Computed values

According to rev-vdW-DF2, MoCl5(ads) → MoCl4(ads) + Cl(ads) on Mo(110) at a C2H5 precoverage of 3.6 nm⁻² (1.12 nm² cell) (remark: this method missed its lab check on clean surfaces' barriers; only an estimate, as no saddle converged; further bonds break past the saddle) has an apparent activation barrier, referenced to the gas-phase reactant of -5.58 eV.

According to optB88-vdW//rev-vdW-DF2, SiH3N(CH3)2* ⟶ SiH2N(CH3)2* + H* at the Si-terminated (011) facet of IrSi (lattice constants b < a < c) (remark: the same calculation in rev-vdW-DF2 missed its lab check; it probably has a faster way to split; the saddle is mainly another motion than the bond's breaking) has an apparent activation barrier, referenced to the gas-phase reactant of -1.39 eV.

At the optB88-vdW//rev-vdW-DF2 level, the reaction Ru(cymene)(chd)* → Ru(chd)* + cymene* on Ru(0001) precovered with 0.6 cymene per nm² (1.59 nm² cell, chd: 1,3-cyclohexadiene, cymene: p-cymene) (remark: the same calculation in rev-vdW-DF2 missed its lab check on clean surfaces' barriers; the barrier may be too high, as the path starts above the reactants' lowest state; any barrier to entering the layer is left out) shows an apparent activation barrier, referenced to the gas-phase reactant of -0.58 eV.

According to RPBE//rev-vdW-DF2, SiHCl3(ads) → SiCl3(ads) + H(ads) on Si-terminated tetragonal MoSi2(112) has an apparent activation barrier, referenced to the gas-phase reactant of 0.90 eV.

At the RPBE//rev-vdW-DF2 level, the reaction Rh(acac)(cod)* → Rh(cod)* + acac* on Rh(111) precovered with 5.1 H per nm² (1.57 nm² cell, acac: acetylacetonate, cod: 1,5-cyclooctadiene) (remark: DFT didn't follow the whole path; an earlier saddle may be higher) shows an apparent activation barrier, referenced to the gas-phase reactant of 0.89 eV.

According to r2SCAN+rVV10//rev-vdW-DF2, the reaction SiCl3N(C(CH3)(NCH3))(CH3)* → SiCl2N(C(CH3)(NCH3))(CH3)* + Cl* on Si-terminated MnP-type RhSi(011) (axes b < a < c) (remark: the same calculation in rev-vdW-DF2 missed its lab check; the saddle is mainly another motion than the bond's breaking) has an apparent activation barrier, referenced to the gas-phase reactant of -1.00 eV.

At the RPBE//rev-vdW-DF2 level, the dissociation step *SiF3CH3 → *CH3 + *SiF3 on the (111) facet of Ir (remark: a much lower path may exist; DFT didn't follow the whole path) shows an apparent activation barrier, referenced to the gas-phase reactant of 1.88 eV.

At the optB88-vdW//rev-vdW-DF2 level, the reaction SiH2Cl2* → SiHCl2* + H* on Si-terminated C54-TiSi2(111) precovered with 8.8 Br per nm² (1.36 nm² cell) (remark: the same calculation in rev-vdW-DF2 missed its lab check on clean surfaces' barriers; the layer has a lower arrangement that the search missed; the surface itself rearranges; counts from the reactant's rearranged layer; the top may be too high, as its layer is in a higher form than the reactant's; the search may have missed a lower arrangement of the layer; may include a further rebuilding of the surface; the layer is metastable) shows an apparent activation barrier, referenced to the gas-phase reactant of 1.51 eV.

At the RPBE//rev-vdW-DF2 level, the surface reaction AlH2(CH3)_ads → AlH2_ads + CH3_ads at the Al/Ir-terminated (110) surface of IrAl (remark: the barrier may be far too high, as the path may not begin at the reactant's lowest pose) shows an apparent activation barrier, referenced to the gas-phase reactant of -1.63 eV.

At the RPBE//rev-vdW-DF2 level, the surface reaction cyclo[CH(SiH3)CHCHCHCH]* → (C5H5)* + SiH3* over the Si-terminated (111) plane of CoSi2 shows an apparent activation barrier, referenced to the gas-phase reactant of 1.41 eV.

According to optB88-vdW//rev-vdW-DF2, the splitting of Al(C2H5)3* into Al(C2H5)2* and C2H5* on the aluminum-terminated (001) face of theta-CuAl2 already bearing 1.1 acetylacetonate groups per square nanometer (1.83 nm² cell, acac: acetylacetonate) (remark: the same calculation in rev-vdW-DF2 missed its lab check on clean surfaces' barriers) has an apparent activation barrier, referenced to the gas-phase reactant of -1.30 eV.

At the RPBE//rev-vdW-DF2 level, the reaction Ni(acac)2* → Ni(CH3C(O)CHC(CH2)O)(acac)* + H* on Si-terminated NiSi2(111) (acac: acetylacetonate) (remark: a lower path, on which other bonds change too, may exist; the barrier may be too low, as DFT didn't follow the whole path) shows an apparent activation barrier, referenced to the gas-phase reactant of 1.94 eV.